DFT results

1. TiAl3Cu (Cm): r2SCAN theoretical E_gap 0.00 eV
2. Ge₂Sb₄STe₇ (Pm), 2D sheet, 1 ML: rVV10 (remark: doubtful) ionization potential 5.72 eV
3. rubidium manganese oxide RbMnO₂ (P1̄), neutral O vacancy (site 6 of 6), 24-site supercell, all Δμ = 0 relative to the elemental phases: PBEsol (remark: not the ground state; doubtful: the run may have ended in a false, metastable or unconverged electronic or spin state) energy of formation 4.11 eV
4. Sr-Mg-Sn compound SrMg₂Sn₂ (P4/nmm), (100) slab, 7.1 Å thick film: HSE06 theoretical minimum direct band gap 0.544 eV
5. francium zinc iodide FrZnI₃ (Cmc2₁): r2SCAN effective mass of electrons 0.35 m_0
6. Co-Cu-Al compound CoCu₂Al₂ (I4mm): PBEsol lowest zone-centre optic mode frequency (negative when imaginary) 140.6 cm^-1
7. La2Zr2O7 (Fd-3m), Ti substituting for La, 1 in 8: r2SCAN ΔE_sub 3.03 eV
8. B₂NAs (C2), 2D sheet, 2-layer-thick film: r²SCAN+D3(BJ) theoretical minimum direct band gap 1.829 eV
9. YSiTe3 (P-31m), sheet, 2 layers: rVV10 effective mass of electrons 0.35 m_0
10. Co₂V₂SiGe (P4̄m2): WC (remark: doubtful: it includes the strain energy of another functional's geometry) mixing enthalpy with respect to F4̄3m VCoSi and F4̄3m VCoGe 0.692 meV atom⁻¹
11. europium cobalt germanide EuCoGe₃ (I4mm), (100) slab, 6.4 Å thick film: HSE06 vacuum work function 3.97 eV
12. rubidium lutetium oxide RbLuO₂ (P6₃/mmc), (112̄0) slab, 8.5 Å thick film: HSE06 theoretical minimum direct band gap 2.743 eV